Simulation summary

When Y2PtNi (P4/mmm) is calculated with HSE06 hybrid DFT, the bulk elastic modulus is 98 GPa.
When Ba₂ZnSbO₆ (Fm3̄m) is calculated with DFT (PBEsol), the bulk elastic modulus is 114 GPa.
We ran HSE06 hybrid DFT on Pb₃ZnSTe₃ (R3m) and found that its bulk elastic modulus is 27 GPa.
When Mg₂Sc₂Cu (I4/mmm) is calculated with HSE06 hybrid DFT, the bulk elastic modulus is 56 GPa.